Computed values

[DFT-r2SCAN] Y3Ni2Si2 (Immm): occupation n_4d per Y atom = 2.0, occupied Y 4d band center relative to the Fermi level = -2.12 eV, occupation n_3d per Ni atom = 8.9, occupied Ni 3d band center relative to the Fermi level = -2.01 eV, occupation n_3p per Si atom = 3.3, occupied Si 3p band center relative to the Fermi level = -2.47 eV
[DFT-r2SCAN] Rh₂Hf₂Y (I4/mmm): yttrium electric field gradient (V_zz) = 2.53 ×10²¹ V/m², electric field gradient asymmetry η at the yttrium nucleus = 0.00, hafnium electric field gradient (V_zz) = 18.1 ×10²¹ V/m², electric field gradient asymmetry η at the hafnium nucleus = 0.00, unsigned quadrupole coupling constant (QCC) of Hf = 1475 MHz, maximum hafnium nuclear quadrupole resonance (NQR) frequency = 316 MHz
[r2SCAN+rVV10] In₃Tl₂NaBr₆ (C2/m): effective mass of electrons = 0.37 m_0
[DFT-r2SCAN] CuVSb (I4/mmm): unscreened Drude plasma frequency ħω_p = 4.33 eV, lowest of the three principal unscreened plasma energies = 2.47 eV, first (lowest) plasmon energy = 16.54 eV, absorptance averaged over the solar spectrum in the opaque limit = 47 %, luminous transmittance T_lum for a 10 nm thin film = 27 %, energy width ΔE of the hyperbolic window = 0.00 eV
[DFT-r2SCAN] CrGe₂ (Pnma): orbital-resolved DOS at E_F for Cr 3d (eV⁻¹ per Cr atom) = 0.57, orbital-resolved DOS at E_F for Ge 4s (eV⁻¹ per Ge atom) = 0.029, orbital-resolved DOS at E_F for Ge 4p (eV⁻¹ per Ge atom) = 0.15
[DFT-r2SCAN] Ba5Mg4Au4 (I4/m): elastic constant C16 = 1.5 GPa
[DFT-r2SCAN] B2 PuAs: Pu-projected spin moment magnitude from a calculation with spin-orbit coupling = 4.84 μ_B
[r2SCAN+U] PuZn₃Rb₂F₁₂ (C2/m): Pu-projected spin moment magnitude from a calculation with spin-orbit coupling = 3.46 μ_B, net spin moment with SOC = 3.86 μB per formula unit
[DFT-r2SCAN] MnCu₂AgS₄ (I4̄2m): unscreened Drude plasma frequency ħω_p = 2.69 eV, lowest of the three principal unscreened plasma energies = 2.60 eV, first (lowest) plasmon energy = 1.75 eV, transparency bandwidth above the plasmon resonance = 0.00 eV, absorptance averaged over the solar spectrum in the opaque limit = 55 %, luminous transmittance T_lum for a 10 nm thin film = 63 %
[r2SCAN+U] Sr4FeMoO8 (C2/m): calculated electronic band gap = 0.87 eV
[r2SCAN+rVV10 shifted to the HSE06 gap] Cu₂TlKBr₄ (I222): n_a(589 nm) = 2.07, n_b(589 nm) = 2.09, real part of the refractive index for E ∥ c at 589 nm = 2.08
[DFT-r2SCAN] Cu₃(PO₄)₂·H₂O (C2/c): effective mass of electrons = 21.00 m_0
[r2SCAN+rVV10] C₈H₁₆Au₂N₈Zn (C2/m): conduction-band density-of-states effective mass = 1.4 m_0, effective density of states in the conduction band at 300 K = 3.9e+19 cm⁻³, splitting between the lowest and second-lowest conduction bands = 1.13 eV, hole mass = 0.48 m_0, density-of-states mass m_d* for holes = 2.4 m_0, effective density of states at the valence band edge at 300 K = 9.4e+19 cm⁻³
[r2SCAN+U+rVV10] MnPbK₂Cl₆ (C2/m): magnetization M = 0.00 μB/atom
[DFT-r2SCAN] CaOs2P2 (I4/mmm): absorption cross section per unit volume of a small sphere in water from 400 to 700 nm = 13 μm²/μm³, absorption cross section per unit volume of a small sphere in water from 700 to 1350 nm = 8.2 μm²/μm³
[DFT-r2SCAN] Rh₂ScSi (Cmcm): absorption cross section per unit volume of a small sphere in water from 400 to 700 nm = 14 μm²/μm³, absorption cross section per unit volume of a small sphere in water from 700 to 1350 nm = 6.9 μm²/μm³